| compound | space group | system | functional | remark | result |
|---|---|---|---|---|---|
| tetragonal barium tungstate | - | Sr replacing Ba, 1 out of 4 | DFT-LDA | doubtful: it includes the strain energy of another functional's geometry | substitutional energy -0.10 eV |
| La2Zn17 | R-3m | Ca substituting for La, 1 in 4 | DFT (PBEsol) | - | density of states N(E) averaged over approximately E_F ± 0.4 eV 0.281 states/eV per atom |